DFT results

PdTe5 [P2/m]; r2SCAN meta-GGA; volume 29.6 Å³ per atom
RhSbTe [P2_13]; evGW0; computed band gap 0.90 eV